Computed values

CaLaAuSn (F-43m), neutral Au-on-Ca antisite, 32-atom cell, from the pure elements by hybrid DFT (HSE06) (remark: doubtful: it includes the strain energy of another functional's geometry) -> E<sub>f</sub> 1.4 eV
monoclinic Ti<sub>4</sub>Mo<sub>3</sub>(010) (Cm, #8), film 6.3 angstroms in thickness by DFT (PBEsol) -> surface energy γ 2.7 J m⁻²
monoclinic In<sub>3</sub>NAsSb(010) (Cm, #8), film 6.1 angstroms in thickness by DFT (r2SCAN) -> mean NN distance 2.333 Å, slab thickness d between the centres of the outermost atoms 5.116 Å, minimum interatomic distance 2.075 Å
tetragonal CoIn<sub>6</sub> (P4/mmm, #123), neutral cobalt-site vacancy (VCo), supercell of 28 atoms by DFT (PBEsol) -> density of states within about 0.4 eV of the Fermi energy 0.573 states/eV per atom
Ba3Ga2 (C2/c), (110) surface, 18.4 Å film by rev-vdW-DF2 -> density of states within about 0.2 eV of the Fermi energy 0.772 states/eV per atom
Nb6InS8 (P3) by DFT (LDA) (remark: doubtful: it includes the strain energy of another functional's geometry) -> ΔE<sub>f</sub> -1.3 eV atom⁻¹
tetragonal Hf<sub>4</sub>PdCu(110) (P4/mmm, #123), film 6.7 angstroms in thickness by r2SCAN+D3(BJ)-ATM -> density of states within about 0.2 eV of the Fermi energy 0.913 states/eV per atom
AuPd3Te8 (#12), neutral V_Te (site 3 of 3), 36-atom supercell by TM -> density of states within about 0.4 eV of the Fermi energy 0.503 states/eV per atom
tetragonal MgLaPd<sub>2</sub>Ga (I-4m2, #119), neutral antisite gallium on the lanthanum sublattice (GaLa), supercell size: 25 atoms, reference: pure elements by DFT (r2SCAN) -> E<sub>f</sub> 2.1 eV
SrMg2AuGa (I4mm), (100) surface, 6.6 Å film by r2SCAN+SOC -> density of states within about 0.2 eV of the Fermi energy 0.571 states/eV per atom
orthorhombic copper(I) dicyanamide (CuC<sub>2</sub>N<sub>3</sub>) (Cmcm, #63), nitrogen-site germanium (GeN) (next to 1 C), substituted fraction x = 1/24 by BLYP+D3(BJ) -> net spin magnetic moment per cell 1 μB, largest on-site spin moment 0.309 μB
trigonal Zr<sub>2</sub>O (P-3m1, #164), oxygen-site nitrogen (NO), substituted fraction x = 1/9 by MACE-MPA-0 (machine-learned potential) -> ΔE<sub>sub</sub> 1.6 eV
Ca2SnBi4 (I4/mmm), neutral Ca vacancy, 28-atom cell by DFT (r2SCAN) -> density of states within about 0.4 eV of the Fermi energy 0.470 states/eV per atom
monoclinic Pb<sub>3</sub>Sn<sub>3</sub>SeTe<sub>5</sub> (P2/m, #10), lead-site indium (InPb) (next to 6 Te), substituted fraction x = 1/6 by BEEF-vdW -> ΔE<sub>sub</sub> 0.4 eV
tetragonal RuPt<sub>8</sub>(110) (I4/mmm, #139), film 11.7 angstroms in thickness by HISS -> calculated band gap E<sub>g</sub> 0.0 eV
cubic Ba<sub>2</sub>Ir<sub>3</sub>O<sub>9</sub> (I23, #197), iridium-site cobalt (CoIr), substituted fraction x = 1/6 by DFT (PBEsol) (remark: doubtful) -> ΔE<sub>sub</sub> -0.2 eV
monoclinic Ir<sub>2</sub>Ga<sub>9</sub> (Pc, #7), gallium-site zinc (ZnGa) (site 4 of 9), substituted fraction x = 1/36 by hybrid DFT (HSE06) -> density of states within about 0.4 eV of the Fermi energy 0.172 states/eV per atom
RbCrVCl6 (P312), (11-20) surface, 12.4 Å film by r2SCAN+rVV10 -> E<sub>vac</sub> − E<sub>CBM</sub> 5.1 eV
tetragonal spinel ZnV<sub>2</sub>O<sub>4</sub>, vanadium-site zirconium (Zr<sub>V</sub>), substituted fraction x = 1/8 by DFT (PBEsol) -> density of states within about 0.4 eV of the Fermi energy 0.515 states/eV per atom, spin polarization around the Fermi energy 1.08 %, net spin magnetic moment per cell 1.433 μB, largest on-site spin moment 1.645 μB
Nb2Ni2GeSi (Pmc21), (010) surface, 14.2 Å film by DFT (r2SCAN) -> work function 4.1 eV
B2 cobalt monoaluminide (Pm-3m, #221), aluminum-site boron (BAl), 3.12% B-doped by DFT (PBEsol) (remark: doubtful: the k-mesh, or the interpolation on it, may be too coarse) -> density of states within about 0.4 eV of the Fermi energy 0.488 states/eV per atom
RuAgBi2O6 (R3) by N12 (remark: doubtful: the moment doesn't fit the electron count, so bands are partly filled on this k-mesh) -> largest on-site spin moment 0.783 μB
trigonal Ta<sub>5</sub>VCN<sub>5</sub> (P3m1, #156), neutral carbon-site vacancy (v<sub>C</sub>), supercell size: 48 atoms, reference: pure elements by DFT (PBEsol) -> E<sub>f</sub> 2.0 eV
AgAu3C4N4S4 (P1) by hybrid DFT (HSE06) -> calculated band gap E<sub>g</sub> 4.0 eV